Computed values

When Li4SrSe2Br2 (P4/mmm) (+0.75% uniaxial strain along [110]) is calculated with HSE06@PBE, the computed E_gap is 3.7 eV.
We ran DFT (LDA) on Pb5S3Te2 (I4/mmm) and found that its E_form is -0.5 eV/atom.
When O6Ti2Zr (C2) ((100) biaxial strain, ε = -1.5%) is calculated with DFT-PBEsol, the average electron effective mass is 1.34 m₀.
We ran DFT-PBEsol on Cd2Hg3MgSe6 (P3m1) (uniaxial strain ε = +1% along [1-100]) and found that its computed E_gap is 0.0 eV.